Simulation summary

gaseous PbH4, name: lead tetrahydride
functional: ωB97X-D3(BJ)
Pb-H distance (center to ligand): 1.742 Å
smallest H-Pb-H angle: 109 degrees
largest H-Pb-H angle: 110 degrees

the reaction SiBr2Cl2* → SiBr2Cl* + Cl* on Si-terminated Mo5Si3(110)
functional: RPBE//rev-vdW-DF2
remark: not checked against measurements
reaction energy (each species adsorbed separately): -0.97 eV

F on O's site in amorphous InGaZnO4, charge +1, as a fluoride ion, with F bonded to Ga at 2.16 Å, In at 2.23 Å, In at 2.33 Å
functional: r2SCAN
remark: a learned potential made the glass
highest harmonic wavenumber of the defect's atoms, with the host held: 327 cm-1
Bader charge of that F: -0.80 e

amorphous Si$_3$N$_4$ with 4.3×10¹⁴ cm⁻² NH$_2$ and 4.3×10¹⁴ cm⁻² NH, reaction [C5H7O2]* + WCl5 → Cl* + [C5H7O2]WCl4 at a full inhibitor layer of acetylacetone (enol) (bound by Hacac + NH2* → C5H7O2* + NH3; 3.4 per nm²), less one molecule per cell,, 1.16 nm² supercell, gas pressure 10 Pa
functional: transition-state theory on rev-vdW-DF2//r²SCAN+rVV10
remark: not checked against measurements; its edge-sharing tetrahedra may be unusually reactive; one patch of a glass that a learned potential made; the slab has a lower form; with estimated vibrations
log10 of the net rate per site in s⁻¹, ignoring competing reactions (250 °C): -20.4
log10 of the net rate per site in s⁻¹, ignoring competing reactions (400 °C): -15.7
log10 of the net rate per site in s⁻¹, ignoring competing reactions (550 °C): -13.1

sapphire (aluminum(III) oxide), carbon dopant on an oxygen site, charge +3, spin 1/2, about C1 symmetry, nucleus: O with 4 Al at 1.85 to 2.00 Å, 2.51 Å from the atom with the most spin
functional: HSE06
principal ¹⁷O hyperfine value (smallest in size): -10.1 MHz
principal ¹⁷O hyperfine value (middle in size): -10.5 MHz
principal ¹⁷O hyperfine value (largest in size): -30.3 MHz
core-polarization part of the isotropic ¹⁷O hyperfine coupling: 5.03 MHz

boron nitride in No. 186, inclusion of four cubically stacked layers on (0001), for the two interfaces together
functional: LDA on r²SCAN geometries
remark: not checked against measurements
fault energy: -432 mJ/m²

hafnium zirconate in No. 7, lanthanum dopant on a hafnium site, polar orthorhombic phase, alternating Hf/Zr (001) layers, charge state -1
functional: r2SCAN
remark: such values missed their lab check, which had only other elements; the frozen core may make Hf's shifts 10 to 20% too large
initial-state Hf 4f binding-energy shift from the perfect crystal (one atom 3.6 Å from the defect's centre): -0.18 eV
initial-state Hf 4f binding-energy shift from the perfect crystal (one atom 3.8 Å from the defect's centre): -0.25 eV

an isolated pair of neutral O and Sn atoms, lowest electronic state found, relative to the separate atoms
functional: scalar-relativistic r²SCAN
remark: not checked against measurements
interaction energy (0.5 Å apart): 818.4 eV
interaction energy (0.6 Å apart): 456.8 eV
interaction energy (0.7 Å apart): 267.2 eV
interaction energy (0.8 Å apart): 162.7 eV
interaction energy (0.9 Å apart): 101.9 eV
interaction energy (1 Å apart): 64.17 eV

amorphous In-Ga-O with In:Ga = 3:1, O atom (bonded to 3 Ga; 3.10 Å from the defect) at an O vacancy (charge +2; the missing O was bonded to 1 In and 2 Ga; nearest metals Ga at 2.1 Å, In at 2.3 Å, Ga at 2.8 Å, In at 3.4 Å and Ga at 3.4 Å)
functional: LAK on r²SCAN geometries
remark: such values missed their lab check; a learned potential made the glass; includes a lasting rearrangement of the glass
quadrupole coupling C_Q of ¹⁷O: 2.84 MHz

amorphous In-Ga-Zn-O (In:Ga:Zn = 5:1:6), O atom (bonded to 4 In; to 3 In without the defect; 3.47 Å from the defect) at an O vacancy holding one H (charge -1; as H on metal; the missing O was bonded to 2 In and 2 Zn; nearest metals Zn at 1.8 Å, In at 2.0 Å, Zn at 2.3 Å, In at 2.7 Å and In at 3.7 Å)
functional: LAK on r²SCAN geometries
remark: such values missed their lab check; a learned potential made the glass; it may ionize in a larger cell; metals trap two of the electrons, and in HSE06 such forms are almost never as stable as charge +1
quadrupole coupling C_Q of ¹⁷O: 2.58 MHz

aluminium nitride in No. 186, threading edge (a-type) dislocation, Burgers vector 1/3⟨11-20⟩, line along [0001], glide plane (1-100), core structure: 5/7 ring, dipole array with cores 18 Å apart
functional: HSE06 on r²SCAN geometries
remark: this method missed its lab check
highest filled level above the bulk valence band (with a bulk gap of 5.59 eV): 2.86 eV
lowest empty level above the bulk valence band (with a bulk gap of 5.59 eV): 5.31 eV

aqueous-phase reaction between HCl and Hf(OH)$_3$(NH$_2$) forming NH$_3$ and HfCl(OH)$_3$, 1 M undissociated species in pure water, implicit solvent only
functional: ωB97M-V/SMD//B3LYP-D4
remark: checked against only a few measurements
Gibbs energy of reaction at 25 °C: -122.9 kJ/mol
electronic energy of reaction: -115.0 kJ/mol

Hf$_{0.5}$Zr$_{0.5}$O$_2$ (Pca2₁) doped with Si at 6.25% of the cation sublattice, in-plane lattice fixed to the polar phase's (001) plane at +2% biaxial strain, most stable orientation of this phase, one Hf$_{15}$Zr$_{15}$Si$_2$O$_{64}$ special quasirandom structure
functional: r²SCAN+rVV10
remark: not checked against measurements
calculated band gap (counting any defect levels): 4.54 eV

bare Mo(110) surface, reaction MoO2Cl2 → MoO2Cl* + Cl* at a full inhibitor layer of 3-hexyne (bound by hexyne → C6H9* + ½ H2; 3.3 per nm²), less one molecule per cell,, 1.54 nm² supercell, gas pressure 10 Pa
functional: transition-state theory on r²SCAN+rVV10
remark: not checked against measurements; an unconfirmed saddle; with estimated vibrations
Arrhenius activation energy of the reaction from the adsorbed state (400 °C): 0.50 eV
log10 of the prefactor of the reaction from the adsorbed state in s⁻¹ (400 °C): 13.2
log10 of the rate constant of the reaction from the adsorbed state in s⁻¹ (400 °C): 9.5
log10 of the forward rate per site in s⁻¹, ignoring the reverse reaction (400 °C): 4.2

CH$_3$CH$_2$CH$_2$CH$_3$ on the Si-terminated (110) surface of Mo$_3$Si
functional: rev-vdW-DF2
longest C-C bond length within the adsorbate: 1.53 Å

barium metatitanate in No. 99, tetragonal perovskite structure, in shear on (010) along [100], other stresses relaxed
functional: RPBE
remark: the same calculation in r2SCAN missed its lab check; in r2SCAN the structure is unstable, or nearly so, even before it's strained; earlier instabilities weren't tested
ideal shear strength (first peak of the true stress): 16.4 GPa